## AlIn₄N₂As₃(11-20) surface [#160], 3.9 Å slab
PET-OMat-S (machine-learned potential) results
surface energy σ: 0.27 J m⁻²